First-principles data

crystal & case & theory & remark & result \\
\hline
(210) surface of antipolar orthorhombic (Pbca) HfO2 & long axis a, with water at a chemical potential of -1.0 eV from a free molecule's energy at 0 K, lowest termination found & r²SCAN+rVV10 & not checked against measurements & surface energy 2.06 J/m²; water coverage 0 H2O per nm² \\
MoF₂/Mo(111) & - & optB88-vdW//rev-vdW-DF2 & the same calculation in rev-vdW-DF2 missed its lab check & ΔEf (vs. Mo(s), HF(g), H₂(g)) -3.33 eV \\
polar orthorhombic (Pca21) HfO2 with Gd on 6.25% of the cation sites, Ce on 3.12% of the cation sites and compensating vacancies on 1.56% of the O sites & stress-free, one quasi-random Hf29Gd2CeO63 cell, uniform polarization reversal with the polar and spacer layers swapping roles & LDA & not checked against measurements & ΔE between final and initial polarization states, E_final − E_initial, with dopants kept on their original sites 24.6 meV per formula unit; c-axis spontaneous polarization, half the polarization change on switching 48.7 μC/cm2 \\
S substituting for Si at the coincidence interface of tetragonal MoSi2(110) with Si-terminated 3C-SiC(111) & substitution at the most open Si site, coverage one solute per 0.71 nm², 4 and 9 surface cells matched, relative rotation 0.1°, SiC strained -2% and -2.3% & r²SCAN & not checked against measurements; an idealized interface, with no sites tried inside the SiC & segregation energy E_seg (zero: solute substituting in bulk MoSi₂, negative: bound) -1.34 eV \\
Pt(111) without adsorbates & one impact of a neutral 6.8 eV Xe atom, 45° off normal, 0 K slab, initial line of flight 1.61 and 1.20 Å from two Pt atoms of the top layer, depth z positive into the slab from the outermost host atom & r²SCAN molecular dynamics & one trajectory, not a mean & change in potential energy ΔU at t = 408.6 fs 0.91 eV \\
amorphous phase of In-Ga-Zn-O with 2:2:1 cation stoichiometry & In atom (bonded to 6 O; to 5 O without the defect; 2.70 Å from the defect) at interstitial H (charge +1; as a hydroxyl; nearest metals Ga at 2.4 Å, Zn at 2.6 Å, In at 2.7 Å, Ga at 2.8 Å and In at 2.9 Å) & HSE06 on r²SCAN geometries & such values missed their lab check, which had only other elements; a learned potential made the glass & ¹¹⁵In NQCC (C_Q) -383 MHz \\
Ni_3 cluster on Si(100)-(2×1) with H on both dimer atoms, one apiece & putative ground state, reactive adsorption included & rev-vdW-DF2 & the same calculation in r2SCAN+rVV10 missed its lab check; an atom lies within the surface; it reacts with the surface, and a lower structure may well be missing & per-atom dissociation energy of the supported cluster into isolated adatoms -0.10 eV; formation energy per atom relative to the bulk metal 0.75 eV \\
Gd-doped wurtzite GaN with Gd on 50% of cation sites & 0 GPa, Ga₂₄Gd₂₄N₄₈ quasirandom supercell, single configuration, one polar domain & HSE & the same calculation in r2SCAN+rVV10 missed its lab check; uncertain, as one strain is very soft & piezoelectric modulus d33 31.7 pm/V; piezoelectric modulus d31 -14.6 pm/V; piezoelectric modulus d15 -2.8 pm/V \\